First-principles data

A silicon-for-arsenic substitution (Si$_{As}$) (site 2 of 2) in a sheet of As$_2$O$_3$ (1 in every 8 substituted) was studied in r2SCAN+D3(BJ), where its substitution energy equals -1.57 eV.
Ta substituting for Cu in Cu2ZnGeTe4 (space group I-42m) (1 in 8) was studied in r2SCAN+D3(BJ)-ATM, where its substitution energy equals 2.18 eV.